DFT results

According to r²SCAN+rVV10, trigonal KBiHgBr6 in P312 has an EFG Vzz (K) of -0.114 ×10²¹ V/m², a K quadrupolar asymmetry parameter ηQ of 0.00, a magnitude of the K quadrupole coupling constant of 0.166 MHz, a max. NQR freq. (K) of 0.083 MHz, an EFG Vzz (Bi) of 0.39 ×10²¹ V/m² and a Bi quadrupolar asymmetry parameter ηQ of 0.00.
At the r²SCAN level, orthorhombic ordered Ta1.5Nb0.5Os in Cmmm shows a cell volume per atom of 16 Å³/atom.